Formula & Space group & Functional & Remark & Energy of mixing from WTi3C4 and TaTi3C4 in the R-3m structure [meV/atom] \\
\hline
TaWTi$_{6}$C$_{8}$ & P2/m & PBE & doubtful: it includes the strain energy of another functional's geometry & 0.720 \\